Calculated properties

crystal; system; theory; remark; result
CH2OH adsorbed on C49 TiSi2(021) with Si termination (a < c < b setting); -; r2SCAN+rVV10//rev-vdW-DF2; the same calculation in rev-vdW-DF2 missed its lab check; formation energy relative to CH4(g), H2O(g) and H2(g) 0.47 eV
Ru (0001), bare; "reaction [C2H5O]* + Hf(NEtMe)4 → NEtMe* + [C2H5O]Hf(NEtMe)3 (Hf(NEtMe)4 = tetrakis(ethylmethylamido)hafnium) at a full inhibitor layer of ethanol (bound by EtOH → C2H5O* + ½ H2; 5.7 per nm²), less one molecule per cell,, 1.57 nm² periodic slab model"; r2SCAN+rVV10; not checked against measurements; reaction energy from the separated reactants to the adsorbed products -0.21 eV
amorphous Ru46W28N26 with one added Cu atom; largest interstitial voids as initial sites, relaxed, arithmetic mean over sites; r2SCAN meta-GGA; "this method missed its lab check; a learned potential made the glass; the glass settled further at some sites; single hops understate the barrier to diffusion"; "lowest single-hop migration barrier 1.19 eV; solution energy at the transition state of the lowest-barrier hop (bulk Cu reference) 1.55 eV"
Mg_Ga point defect close to the interface of amorphous Al2O3 on amorphous InGaZnO4; 2.3 Å from interface 1 on the amorphous InGaZnO4 side; r2SCAN meta-GGA; "one site in one model; a metastable level in HSE06; the glass itself may hold the carrier; includes a wider rearrangement of the stack; the same calculation in HSE06 missed its lab check"; (+1/0) charge transition level above the a-InGaZnO4 VBM 0.91 eV
low-density a-InGaZnO4 model with ρ = 4.75 g·cm⁻³; "O atom (bonded to 2 Ga and 1 Zn; 2.94 Å from the defect) at an O vacancy holding two H (charge 0; as two H on metals; the missing O was bonded to 1 In, 1 Ga and 1 Zn; nearest metals Ga at 2.0 Å, Zn at 2.2 Å, In at 2.2 Å, Ga at 3.0 Å and Zn at 3.7 Å)"; r2SCAN meta-GGA; "such values missed their lab check; a learned potential made the glass"; "C_Q (e²qQ/h) of ¹⁷O 5.11 MHz; asymmetry parameter η of the electric field gradient tensor 0.31"
atomic F adsorbed on hydroxylated rutile SnO2(110), with 4.7 terminal OH and 4.7 bridging OH per nm²; coverage 0.78 per nm², reacted: HF (with H from the surface, unbound); HSE06-D3//r2SCAN+rVV10; "not checked against measurements; depends on the slab's thickness; other products may be lower"; E_ads for reactive adsorption from the gas phase (negative if exothermic) -1.19 eV
gas-phase electron-impact dissociative ionization Ru(NH2) + e⁻ → Ru⁺ + NH2 + 2e⁻; -; ωB97M-V//ωB97X-D3(BJ); "not checked against measurements; an atom's spin-orbit lowering may be too small"; thermochemical threshold at 0 K 9.70 eV
gas-phase reaction [ZnCl(OiPr)]2 → 2 ZnCl(OiPr); -; a collision-limit estimate on PBE0-D3(BJ); not checked against measurements; "upper bound on log10(k∞/s⁻¹) at 200 °C -1.5; upper bound on log10(k∞/s⁻¹) at 300 °C 2.1; upper bound on log10(k∞/s⁻¹) at 400 °C 4.6"